{"compound": "RbBr", "space_group": "Pm-3m", "system": "+2.25% shear strain between [001] and [110]", "method": "DFT-LDA", "computed Eg (direct) [eV]": 4.271, "measured": "unstrained RbBr (rocksalt, Fm-3m): band gap 7.4 eV"}
{"compound": "As2 Ga1 In2 P1", "space_group": "No. 119", "method": "HSE06+D3(BJ)", "computed Eg (direct) [eV]": 0.663}